Computed values

| crystal | space group | functional | volume [Å³ per atom] |
|---|---|---|---|
| BaLaZn2Ga2 | P-3m1 | LAK | 27 |